hybrid DFT (HSE06) run on wurtzite AlN (space group No. 186), V_Al–Si_Al, charge +1, spin 3/2, about C1 symmetry, nucleus: Al with 4 N at 1.87 to 1.89 Å, 1.88 Å from the atom with the most spin (remark: the ground state is unsure; the isotropic part lacks core polarization) finished: ²⁷Al isotropic hyperfine coupling constant = -9.51 MHz, ²⁷Al anisotropic hyperfine constant b (A∥ = a + 2b) = 0.39 MHz